According to r2SCAN+SOC, Zr$_4$Au intermetallic (space group I4/mmm) has an average volume per atom of 21.8 Å^3/atom.
At the PET-OMat-S (machine-learned potential) level, Ca$_2$Rh$_3$Mg intermetallic (space group R$\bar{3}$m) shows an average volume per atom of 19.0 Å^3/atom.
At the PET-OMat-S (machine-learned potential) level, Y$_2$BiO$_2$ (yttrium bismuth oxide) (space group I4/mmm) (uniaxially strained by +3% along [100]) shows an average volume per atom of 20.8 Å^3/atom.
At the PET-OMat-S (machine-learned potential) level, Y$_2$Ni$_2$Te (yttrium nickel telluride) (space group P$\bar{6}$m2) shows an average volume per atom of 22.3 Å^3/atom.
At the HSE06 level, NaAlTe$_2$ (sodium aluminum telluride) (space group P$\bar{4}$m2) shows an average volume per atom of 34.2 Å^3/atom.
At the r2SCAN level, double perovskite strontium aluminum niobate (uniaxially strained by +4.5% along [111]) shows an average volume per atom of 12.1 Å^3/atom.
According to LDA, MgPtSi (magnesium platinum silicide) (space group P4/nmm) has an average volume per atom of 16.6 Å^3/atom.
At the r2SCAN+rVV10 level, La$_2$TeSeF$_2$ (space group Amm2) shows an average volume per atom of 22.6 Å^3/atom.
At the r2SCAN level, La$_3$Ni$_2$Au intermetallic (space group P4/mmm) shows an average volume per atom of 23.6 Å^3/atom.
At the HSE06 level, Ga$_3$InNP$_2$As (space group Pmm2) shows an average volume per atom of 19.5 Å^3/atom.
At the LAK level, antiperovskite AlLa$_3$C shows an average volume per atom of 29.4 Å^3/atom.
According to Stillinger-Weber (force field), Zn$_2$SeS (space group P$\bar{4}$m2) (3/3 SL) has an average volume per atom of 21.3 Å^3/atom.